optPBE-vdW gives a neutral Mg vacancy in MgRhCu2 (P4/mmm) (32-atom cell) a density of states within about 0.4 eV of the Fermi level of 0.581 states/eV per atom.
DFT (r2SCAN) predicts that Sn substituting for Al (site 2 of 2) in In4GaAl3P8 (Cm) (1 in 6) has a lattice constant a of 13.98 Å, a lattice constant b of 8.098 Å, a lattice constant c of 7.013 Å, a mean distance from the doped site to its 4 nearest neighbours of 2.564 Å and a change in volume per atom of 1.970 %.